Simulation summary

[r²SCAN] Na3CuTe2 (Ibam): theoretical Eg (direct) = 2.63 eV
[HSE] NaAsSeS (Pm): theoretical Eg (direct) = 0.73 eV
[HSEsol] Ba2HgWO6 (C2): theoretical Eg (direct) = 4.81 eV, crystallographic density Dx = 6.40 g/cc, ΔE vs. competing phases = 70 meV atom⁻¹
[r²SCAN] BaSr2Bi2 (P-3m1): theoretical Eg (direct) = 1.38 eV
[HSE] TlAu2I3 (C2/m): theoretical Eg (direct) = 2.11 eV
[HSE] NaLuP2S6 (P-1): theoretical Eg (direct) = 3.59 eV
[HSE] ZnCo2S4 (Fd-3m): theoretical Eg (direct) = 2.50 eV
[HSE] hexagonal Ge2Sb2Te5 (P-3m1): theoretical Eg (direct) = 0.60 eV [measured: optical gap 0.5 eV (hexagonal)]
[HSE] Cs2HfW3O12 (R-3m): theoretical Eg (direct) = 4.03 eV
[r2SCAN+rVV10] CuFeSe2 (P-42m): theoretical Eg (direct) = 0.82 eV
[HSEsol] Cs3SbSe3 (P213): theoretical Eg (direct) = 3.08 eV, crystallographic density Dx = 4.28 g/cc, ΔE vs. competing phases = -77 meV atom⁻¹
[optB86b-vdW] RhOF (P63mc): theoretical Eg (direct) = 1.50 eV
[GGA-PBE] NaMnFeF8 (Imm2): theoretical Eg (direct) = 1.74 eV
[r²SCAN] VClF2 (I41/amd): theoretical Eg (direct) = 0.66 eV
[HSE] Cs2GeF6 (Fm-3m): theoretical Eg (direct) = 8.86 eV
[GGA-PBE] Na2W2O7 (C2/m): theoretical Eg (direct) = 4.24 eV
[HSE] Sb2Te2S (Pm): theoretical Eg (direct) = 1.04 eV
[r2SCAN+rVV10] TlH2PO4 (P21): theoretical Eg (direct) = 4.95 eV
[HSE] Al(HF2)F2 (R3): theoretical Eg (direct) = 10.54 eV
[HSE] CsCu3O4 (P4/mmm): theoretical Eg (direct) = 2.91 eV
[GGA-PBE] Rb3NaSn4 (Cmcm): theoretical Eg (direct) = 0.86 eV
[HSE] KCuTe (P4/nmm): theoretical Eg (direct) = 1.76 eV
[HSE] LaCrOTe2 (Pnma): theoretical Eg (direct) = 1.32 eV
[HSEsol] chalcopyrite CuBSe2 (I-42d): theoretical Eg (direct) = 2.26 eV, crystallographic density Dx = 5.85 g/cc, ΔE vs. competing phases = -36 meV atom⁻¹